Calculated properties

Crystal  Symmetry  Method  Arithmetic mean of the Voigt and Reuss shear moduli [GPa]  E_Hill [GPa]  Single-crystal elastic constant C11 [GPa]  Single-crystal elastic constant C12 [GPa]  Single-crystal elastic constant C13 [GPa]  Single-crystal elastic constant C33 [GPa]
In5PAs2Sb2  I-4m2, #119  DFT-PBEsol  23.74  61.79  88.64  27.36  41.42  69.88